Simulation summary

When monoclinic ordered ZnGe0.5Si0.5As2 [Pc] is calculated with HSE, the ΔHf is -0.24 eV atom⁻¹.
We ran r²SCAN on the (1 0 -1) monoclinic TiWO4 surface [P2_1/m] and found that its electron work function is 5.63 eV.